With DFT (r2SCAN), we obtain for an orthorhombic LaPt$_{2}$GeSi(010) slab [Pmm2] (6.5-Å-thick slab) (remark: doubtful: it includes the strain energy of another functional's geometry) an E$_{surf}$ of 1.2 J/m2.
With SevenNet-l3i5 (machine-learned potential), we obtain for the P$_\text{S}$ defect (next to 3 Ta) in trigonal TaMoS$_{2}$Se$_{2}$ [P3m1] (1 of 8 replaced) (remark: doubtful: it includes the strain energy of another functional's geometry) a substitution energy of 1.3 eV.
Calculations on an orthorhombic Hf$_{3}$SiO$_{8}$(010) slab [Cmmm] (9.9-Å-thick slab) with BLYP yield a VBM depth below vacuum of 6.8 eV.
Calculations on orthorhombic WMoO$_{6}$ [Amm2] with PBE0@PBE yield a calculated smallest valence-to-conduction band gap at the same k-point of 3.113 eV.